Simulation summary

We ran DFT-LDA on monoclinic ZnHg2Cd2S5 (space group #8) and found that its E_f is -0.60 eV per atom.